Calculated properties

mBEEF run on Nb3Pd (Pm-3n) finished: average DOS within approximately ±0.4 eV of the Fermi level = 1.075 states/eV per atom
r2SCAN run on Pt7Cu (Fm-3m), Rh substituting for Pt (next to 12 Pt), 1 in 28 finished: average DOS within approximately ±0.4 eV of the Fermi level = 1.133 states/eV per atom